{"compound": "Au₂O₃I", "space_group": "No. 166", "method": "SCAN", "remark": "doubtful", "electronic density of states near the Fermi level (within about 0.4 eV) [states/eV per atom]": 0.731}
{"compound": "FeCo₆Pt₇", "space_group": "No. 123", "method": "r2SCAN", "electronic density of states near the Fermi level (within about 0.4 eV) [states/eV per atom]": 0.809, "spin polarization P close to the Fermi level [%]": -62.64, "maximum site-projected spin moment [Bohr magnetons]": 3.282}
{"compound": "Ti3CoSi8", "space_group": "Pm-3m", "system": "on the lattice of CoNi3Si8", "method": "PBE", "electronic density of states near the Fermi level (within about 0.4 eV) [states/eV per atom]": 0.566}
{"compound": "Ca₃TiCP₂", "space_group": "No. 187", "method": "PBE", "electronic density of states near the Fermi level (within about 0.4 eV) [states/eV per atom]": 0.620, "maximum site-projected spin moment [Bohr magnetons]": 0.510}
{"compound": "Cs₂LiMnC₆N₆", "space_group": "No. 225", "system": "uniaxially strained by -3% along [110]", "method": "LDA", "remark": "doubtful", "electronic density of states near the Fermi level (within about 0.4 eV) [states/eV per atom]": 0.233, "spin polarization P close to the Fermi level [%]": -99.94}
{"compound": "ordered Ta₀.₅Nb₀.₅Co₂", "space_group": "No. 166", "method": "PBEsol", "electronic density of states near the Fermi level (within about 0.4 eV) [states/eV per atom]": 1.460, "spin polarization P close to the Fermi level [%]": -4.37, "maximum site-projected spin moment [Bohr magnetons]": 0.194}
{"compound": "MoNb7N8", "space_group": "P2/m", "method": "PBE", "electronic density of states near the Fermi level (within about 0.4 eV) [states/eV per atom]": 0.492}
{"compound": "TiNb3O8", "space_group": "Immm", "system": "at 4 GPa", "method": "PBEsol", "electronic density of states near the Fermi level (within about 0.4 eV) [states/eV per atom]": 0.519}